* the reaction MoH2Cp2* + O* → MoH2(Cp)* + cyclo[CH(O)CHCHCHCH]* on Mo(321): harmonic transition-state theory on RPBE//rev-vdW-DF2 (remark: only an estimate, as no saddle converged) log10 of the forward rate constant in s⁻¹ (200 °C, per site at unit coverages) -14.3, log10 of the forward rate constant in s⁻¹ (300 °C, per site at unit coverages) -9.5, log10 of the forward rate constant in s⁻¹ (400 °C, per site at unit coverages) -6.2, log10 of the backward rate constant in s⁻¹ (300 °C, per site at unit coverages) -3.4
* gas-phase reaction BH3(PH3) → BH3 + PH3: r²SCAN-D4//PBE0-D3(BJ) (remark: this method missed its lab check) bond dissociation enthalpy at 298 K 116.3 kJ/mol
* CCHCHCHCCHC* on Rh(111): RPBE//rev-vdW-DF2 (remark: the same calculation in rev-vdW-DF2 missed its lab check) formation energy (against CH4(g) and H2(g)) 9.29 eV
* hydroxylated α-cristobalite SiO₂(101) (single silanols, 4.9 OH/nm²), C atom (in C8H18MoN2; bonded to 3 H and C; one of 6 alike) of the adsorbed product of the step O-Mo(NtBu)2(NMe2)* + H → O-Mo(NtBu)2* + HNMe2 (earlier: Mo(NtBu)2(NMe2)2 binds at O-H and loses NMe2 as HNMe2), 0.61 nm⁻² coverage: HSE06 ΔSCF on r²SCAN+rVV10 geometries (remark: its lab check passed, but had no case like this; the product may have lower forms) core-level C 1s binding energy (from the vacuum level of the adsorbate-free surface, calibrated to one measured line) 290.07 eV
* the gas-phase dissociation Fe(C2H4)(CO)4 → Fe(CO)4 + C2H4: B2GP-PLYP-D3(BJ)//ωB97X-D3(BJ) (remark: not checked against measurements; the double hybrid and the other functionals disagree; a ground state's spin is unsure; spin-contaminated) bond dissociation energy at 0 K 2.60 eV
* reduced-density amorphous InGaZnO₄ (ρ = 5.24 g cm⁻³), In atom (neighbours O at 2.10, 2.15, 2.18, 2.27 and 2.33 Å; nearest metal Ga at 2.92 Å; 2.03 Å from the defect) at an O vacancy (charge +1; the missing O was bonded to 2 In and 1 Zn; nearest metals In at 2.0 Å, In at 2.0 Å, Zn at 2.2 Å, Zn at 3.1 Å and Ga at 3.1 Å): HSE06 on r²SCAN geometries (remark: not checked against measurements; a learned potential made the glass; this method's Ga and In couplings were 30 to 70% too small in two measured radicals; the isotropic part lacks core polarization; this form is never the stable one in HSE06) isotropic ¹¹⁵In hyperfine coupling 989 MHz, principal ¹¹⁵In hyperfine value (smallest in size) 953 MHz, principal ¹¹⁵In hyperfine value (middle in size) 954 MHz, principal ¹¹⁵In hyperfine value (largest in size) 1059 MHz
* intermediate in the aqueous cleavage of the Sn-N bond of Sn(OH)3-NHSn(OH)3 (a cluster model of the oxidised surface of a nitride of Sn) by HF with H3O⁺, 3 further explicit waters, etchant at 1 mol/L, its parts already together, a path on which the metal first binds the new group; at this point: with the bond whole and a new group other than water on the metal: B3LYP-D4/C-PCM Sn-N distance (bond to the leaving group) 2.172 Å, Sn-F distance (new bond) 2.012 Å, angle between the new bond and the bond to the leaving group 87 degrees
* O-transfer channel of the gas-phase MoO₃ + CO reaction leading to MoO₂ + CO₂: ωB97X-D3(BJ) transition-state entropy at 298 K and 1 bar (relative to the separated reactants, singlet path) -147.9 J/(mol K), zero-point contribution to the transition-state enthalpy (relative to the separated reactants, singlet path) 6.6 kJ/mol
* rutile SnO₂, tantalum–nitrogen defect pair (TaSn–NO), charge 0, atom: Ta with 1 N at 1.89 Å and 5 O at 2.01 to 2.15 Å, part of the defect: r²SCAN ΔSCF (remark: such values missed their lab check, which had only other elements; the frozen core may make Ta's shifts 10 to 20% too large) core-level Ta 4f binding-energy shift (relative to Ta on Sn's site at charge +1) -1.24 eV, initial-state part of the Ta 4f shift (relative to Ta on Sn's site at charge +1) -1.18 eV, final-state (screening) part of the Ta 4f shift (relative to Ta on Sn's site at charge +1) -0.06 eV
* the reaction SiHOCH(CH3)2* → SiOCH(CH3)2* + H* on Si-terminated C54-TiSi2(111): harmonic transition-state theory on rev-vdW-DF2 (remark: this method missed its lab check on barriers) log10 of the forward rate constant in s⁻¹ (200 °C) 7.8, log10 of the forward rate constant in s⁻¹ (300 °C) 8.7, log10 of the forward rate constant in s⁻¹ (400 °C) 9.4, log10 of the backward rate constant in s⁻¹ (300 °C, per site at unit coverages) 9.6
* LaF₃ (bulk) (space group P-3c1), etch reaction LaF3(s) + HNMe2(g) → LaF2(NMe2)(g) + HF(g): HSE06-D3(BJ)//r²SCAN+rVV10 (remark: only r2SCAN+rVV10 has a lab check's verdict) overall reaction energy per atom removed 5.83 eV
* gaseous Ta(NEt2)3⁻, doublet, anion of: tris(diethylamido)tantalum: B2GP-PLYP-D3(BJ)//ωB97X-D3(BJ) (remark: spin-contaminated; an electronic state is unsure; more diffuse functions might bind the anion more; the ion is at best metastable) electronic energy of the quartet relative to the doublet 0.09 eV